We ran r2SCAN+rVV10 with HSE06 band edges on Ni(001) on Ca-ended CaZrO3(010) (orthorhombic perovskite structure) and found that its n-type Schottky barrier height is 2.24 eV.